Calculated properties

When MgCd$_3$ [Pm$\bar{3}$m] is calculated with r²SCAN, the crystallographic density D$_x$ is 7.124 g cm⁻³, the average distance from each atom to its closest neighbor is 3.100 Å, the lattice parameter a is 4.384 Å and the mean distance between the cadmium site and the 12 closest atoms is 3.100 Å. When Al4SnSb2Te [I-42m] is calculated with r²SCAN, the crystallographic density D$_x$ is 4.150 g cm⁻³, the average distance from each atom to its closest neighbor is 2.663 Å, the lattice parameter a is 6.199 Å, the c-axis lattice parameter is 12.45 Å and the avg. distance from Al to its 4 NNs is 2.689 Å. We ran HSE06 on Pb$_3$Ta$_2$O$_8$ [R$\bar{3}$m] and found that its crystallographic density D$_x$ is 8.663 g cm⁻³, its average distance from each atom to its closest neighbor is 1.993 Å, its lattice parameter a is 6.070 Å, its c-axis lattice parameter is 20.03 Å and its mean radius of the first coordination shell around the lead site is 2.541 Å. We ran HSE06 on Sr$_2$TiZrO$_6$ [C2/m] and found that its crystallographic density D$_x$ is 5.320 g cm⁻³, its average distance from each atom to its closest neighbor is 2.087 Å, its lattice parameter a is 9.776 Å, its b is 5.657 Å, its c-axis lattice parameter is 5.680 Å and its β angle of the conventional unit cell is 125.4 degrees. When Ti2VMo2 [R-3m] is calculated with r²SCAN, the crystallographic density D$_x$ is 7.309 g cm⁻³, the average distance from each atom to its closest neighbor is 2.650 Å, the lattice parameter a is 4.420 Å, the c-axis lattice parameter is 13.64 Å and the mean distance between the vanadium site and the 14 closest atoms is 2.892 Å. We ran r²SCAN on TaHfVN$_3$ [P$\bar{6}$] and found that its crystallographic density D$_x$ is 11.41 g cm⁻³, its average distance from each atom to its closest neighbor is 2.100 Å, its lattice parameter a is 5.152 Å, its c-axis lattice parameter is 2.865 Å and its mean distance between the hafnium site and the 3 closest atoms is 2.089 Å. We ran r²SCAN on W$_2$RuPt$_3$Ni$_2$ [Fmmm] and found that its crystallographic density D$_x$ is 17.42 g cm⁻³, its average distance from each atom to its closest neighbor is 2.666 Å, its lattice parameter a is 7.538 Å, its b is 7.543 Å, its c-axis lattice parameter is 7.857 Å and its avg. distance from Ru to its 12 NNs is 2.704 Å. We ran r²SCAN on Sc$_2$AsSe [R$\bar{3}$m] and found that its crystallographic density D$_x$ is 4.935 g cm⁻³, its average distance from each atom to its closest neighbor is 2.712 Å, its lattice parameter a is 3.862 Å, its c-axis lattice parameter is 19.06 Å and its mean distance between the selenium site and the 6 closest atoms is 2.792 Å.